Simulation summary

Within PBE0, the complex formed by a W substitutional on Hf and a Zr vacancy defect (WHf–VZr) in HZO [Pc] (an ordered alloy) (remark: v_Zr can rearrange into a lower defect; a level of W_Hf–v_Zr may be missing) is found to have a complex binding energy ((W_Hf–v_Zr)× formed from W_Hf•• + v_Zr′′, positive means attraction) of 1.22 eV, a complex binding energy ((W_Hf–v_Zr)′′ formed from W_Hf•• + v_Zr′′′′, positive means attraction) of 1.83 eV, a complex binding energy ((W_Hf–v_Zr)′′′ formed from W_Hf• + v_Zr′′′′, positive means attraction) of 1.19 eV and a complex binding energy ((W_Hf–v_Zr)′′′′ formed from W_Hf× + v_Zr′′′′, positive means attraction) of 0.23 eV.